Simulation summary

1. pristine Co(0001), ordered monolayer of the phosphonic acid C7H9O3P (R-PO(OH)2 → RPO3H* + ½ H2, R = benzyl): optB88-vdW on rev-vdW-DF2 geometries (remark: this kind of calculation missed its lab check) coverage Γ of lowest E per molecule (tested at 3.17, 3.81 and 4.76) 4.76 molecules/nm²
2. bare Au(111), ordered monolayer of the phosphonic acid C2H7O3P (R-PO(OH)2 → RPO3H* + ½ H2, R = ethyl): optB88-vdW on rev-vdW-DF2 geometries (remark: this kind of calculation missed its lab check; without the herringbone reconstruction) coverage Γ of lowest E per molecule (tested at 3.43, 3.92 and 4.58) 4.58 molecules/nm²
3. pristine (001) facet of monoclinic-phase ZrO$_{2}$, ordered monolayer of the carboxylic acid C5H10O2 (R-COOH → RCOO* + H*, R = butyl, H* on a surface anion): r²SCAN+rVV10 on rev-vdW-DF2 geometries (remark: this kind of calculation missed its lab check; at one density or more, includes a rearrangement of the surface) preferred areal density based on per-molecule energy (2.48 versus 3.73) 2.48 molecules/nm²
4. bare TiC(100), ordered monolayer of the amine C4H11N (R-NH2 → RNH2*, R = butyl): BEEF-vdW on rev-vdW-DF2 geometries (remark: this kind of calculation missed its lab check) coverage Γ of lowest E per molecule (tested at 3.57, 4.29 and 5.36) 3.57 molecules/nm²
5. pristine Ir(111), ordered monolayer of the phosphonic acid C12H24F3O3P (R-PO(OH)2 → RPO3H* + ½ H2, R = 12,12,12-trifluorododecyl): optB88-vdW on rev-vdW-DF2 geometries (remark: this kind of calculation missed its lab check) coverage Γ of lowest E per molecule (tested at 3.14, 3.93 and 4.49) 3.93 molecules/nm²
6. bare Ta(110), ordered monolayer of the phosphonic acid C11H25O4P (R-PO(OH)2 → RPO3H* + ½ H2, R = 11-hydroxyundecyl): r²SCAN+rVV10 on rev-vdW-DF2 geometries (remark: this kind of calculation missed its lab check) coverage Γ of lowest E per molecule (tested at 3.72, 4.35 and 5.21) 3.72 molecules/nm²
7. bare (110) surface of RuAl, ordered monolayer of the carboxylic acid C12H24O2 (R-COOH → RCOO* + ½ H2, R = undecyl): optB88-vdW on rev-vdW-DF2 geometries (remark: this kind of calculation missed its lab check; r2SCAN+rVV10's magnetism here may be an artefact) coverage Γ of lowest E per molecule (tested at 3.19, 3.99 and 5.32) 5.32 molecules/nm²
8. bare GaN(10-10), ordered monolayer of the carboxylic acid C7H6O2 (R-COOH → RCOO* + H*, R = phenyl, H* on a surface anion): rev-vdW-DF2 (remark: this kind of calculation missed its lab check) coverage Γ of lowest E per molecule (tested at 2.43, 3.04 and 4.06) 3.04 molecules/nm²
9. bare Ru(0001), ordered monolayer of the thiol C6HF5S (R-SH → RS* + ½ H2, R = pentafluorophenyl): r²SCAN+rVV10 on rev-vdW-DF2 geometries (remark: this kind of calculation missed its lab check; at one density or more, a ring has leant over, and binds through its carbons) coverage Γ of lowest E per molecule (tested at 2.65, 3.17 and 3.97) 2.65 molecules/nm²
10. bare (10$\bar{1}$0) surface of AlN, ordered monolayer of the carboxylic acid C9H18O2 (R-COOH → RCOO* + H*, R = octyl, H* on a surface anion): rev-vdW-DF2 (remark: this kind of calculation missed its lab check) coverage Γ of lowest E per molecule (tested at 2.59, 3.24 and 4.32) 3.24 molecules/nm²
11. α-quartz SiO2(0001) with 9.7 geminal silanols per nm², ordered monolayer of the silanetriol C11H27NO3Si (O-H* + R-Si(OH)3 → O-Si(OH)2R* + H2O, R = 11-aminoundecyl): optB88-vdW on rev-vdW-DF2 geometries (remark: this kind of calculation missed its lab check; the silanes aren't cross-linked; at one density or more, includes a rearrangement of the surface) preferred areal density based on per-molecule energy (3.25 versus 4.87) 4.87 molecules/nm²
12. pristine Cu(100), ordered monolayer of the alkyne C8H6 (R-C≡CH → RCC* + ½ H2, R = phenyl): r²SCAN+rVV10 on rev-vdW-DF2 geometries (remark: this kind of calculation missed its lab check) coverage Γ of lowest E per molecule (tested at 3.94, 4.51 and 5.26) 3.94 molecules/nm²